Calculated properties

2H-copper(I) chromite, gap: G0W0, wavelength: 193, period: 100, width: 30, height: 150
functional: Meep, on r2SCAN+U with the gap of VASP's G₀W₀@r2SCAN
wire-grid PER at 193 nm: 30.6 dB
optical transmission through the wire-grid polarizer (WGP) at 193 nm: 28 %

V<sub>5</sub>SiC<sub>2</sub> in #71
functional: r2SCAN
density: 5.75 g/cm³
decomposition energy ΔE<sub>d</sub> (compound minus competing phases): 93 meV per atom
cohesive energy (E<sub>coh</sub>): 5.94 eV/atom
density of states at the Fermi energy: 0.55 per eV per atom